DFT results

We ran r2SCAN on Ca6PdPt5 (space group Cmmm, No. 65) and found that its Fermi-level DOS including spin-orbit effects is 0.24 per eV per atom.
When La2Y2Si2O (space group I4/mmm) is calculated with r2SCAN, the m(La) is 0.19 μ_B and the m(Y) is 0.03 μ_B.
We ran HSE06 on Rb4CaCd3F12 (space group Im-3m, No. 229) and found that its theoretical VBM–CBM gap is 5.8 eV.
We ran r2SCAN+U on SrLa2Mn3O9 (space group P-3m1) and found that its B_0 is 185 GPa.
We ran r2SCAN on Ti2NbMo (space group Cmcm, No. 63) and found that its real relative permittivity (n² − k²) at 633 nm is -6.5 and its imaginary part of the dielectric constant at a wavelength of 633 nm is 20.
We ran r2SCAN on Al5O7(OH) (space group P6_3mc, No. 186) and found that its m_n* parallel to the (001) plane is 0.40 m_0 and its effective electron mass in the c direction is 0.42 m_0.
When LiCaSi2 (space group Pnma, No. 62) is calculated with r2SCAN, the lithium electric field gradient (V_zz) is 0.07 ×10²¹ V/m², the η of the EFG at Li is 0.83, the Li quadrupolar coupling magnitude is 0.067 MHz, the frequency of the uppermost Li NQR line is 0.037 MHz, the calcium electric field gradient (V_zz) is 1.78 ×10²¹ V/m² and the η of the EFG at Ca is 0.95.
When TiNbS4 (space group P2/m) is calculated with r2SCAN+rVV10, the B_0 is 44 GPa.
We ran r2SCAN on CuPS (space group Pnma) and found that its reflectance at 450 nm is 40 %, its reflectance at 550 nm is 34 %, its reflectance at 633 nm is 33 % and its reflectance at 650 nm is 33 %.
When Mg2SBr2 (space group R-3m) is calculated with r2SCAN+rVV10, the conduction-band effective mass is 0.54 m_0.
When Y4AsSe3 (space group Cmmm, No. 65) is calculated with r2SCAN, the average QTAIM atomic volume of Y is 16.1 Å^3, the average QTAIM atomic volume of As is 32.8 Å^3 and the average QTAIM atomic volume of Se is 32.1 Å^3.
When RuSn2 (space group I4/mcm, No. 140) is calculated with r2SCAN, the plasma frequency is 5.39 eV, the square root of the mean-square Fermi velocity is 6.45 ×10⁵ m/s, the ρλ is 11.4 ×10⁻¹⁶ Ω m², the ω_p,min is 4.65 eV, the max. plasma freq. is 5.73 eV and the electrical resistivity times electron mean free path (ρ·λ) for transport along the best axis is 10.5 ×10⁻¹⁶ Ω m².
We ran r2SCAN on Cu3V4O12 (space group Im-3, No. 204) and found that its mean atomic spin moment of vanadium including its induced spin density is 0.25 μ_B.
When Ca3MnN4 (space group Pmn2_1, No. 31) is calculated with r2SCAN, the mean Bader charge on calcium atoms is 1.46 e, the mean Bader charge on manganese atoms is 1.63 e and the mean Bader charge on nitrogen atoms is -1.50 e.
When MgRh2Ge (space group Fm-3m, No. 225) is calculated with r2SCAN, the ΔH_f is -0.6 eV per atom.
We ran r2SCAN+rVV10 on C13H9Cl2N5OS2 (space group P-1) and found that its volume is 12 Å^3/atom.